{"compound": "monoclinic zirconium(IV) oxide", "system": "F_O–V_Zr center, -3 charge state, on the oxygen site with 3 zirconium neighbors between 2.05 and 2.16 Å", "method": "DFT-r2SCAN", "remark": "such values missed their lab check, which had only other elements", "initial-state Zr 3d core-level binding energy shift relative to the pristine crystal for an atom 2.7 Å from the defect center [eV]": -0.36, "initial-state Zr 3d core-level binding energy shift relative to the pristine crystal for an atom 3.0 Å from the defect center [eV]": -0.22, "initial-state Zr 3d core-level binding energy shift relative to the pristine crystal for an atom 3.2 Å from the defect center [eV]": -0.91, "initial-state Zr 3d core-level binding energy shift relative to the pristine crystal for an atom 3.4 Å from the defect center [eV]": -0.88}